DFT results

compound  system  functional  remark  one third of the trace of the optical dielectric tensor
Mg,Nb-codoped polar orthorhombic HfO$_2$ (Pca2₁) with 6.25% Mg and 12.5% Nb on the cation sites  zero pressure, one Hf$_{26}$Nb$_4$Mg$_2$O$_{64}$ SQS  LDA  not checked against measurements  5.35
ZrO$_2$ in the monoclinic P21/c phase, La substituting on 3.12% of cation sites and H on 1.56% of anion sites  zero pressure, one Zr$_{31}$LaO$_{63}$H SQS  LDA  not checked against measurements  5.30
tetragonal (P42/nmc) ZrO2 with Sc on 12.5% of the cation sites and compensating vacancies on 3.12% of the O sites  clamped to the polar phase's (001) plane at -2% biaxial strain, in its own lowest orientation, one quasi-random Zr28Sc4O62 cell  LDA  not checked against measurements  5.50
(La, P) co-doped monoclinic HfO$_2$ (P21/c) with 6.25% La and 6.25% P on the cation sites  zero pressure, one Hf$_{28}$La$_2$P$_2$O$_{64}$ SQS  HSE06  not checked against measurements  4.11